Simulation summary

r2SCAN meta-GGA run on CrO₆OsSr (space group P312) finished: electron effective mass = 1.20 m_e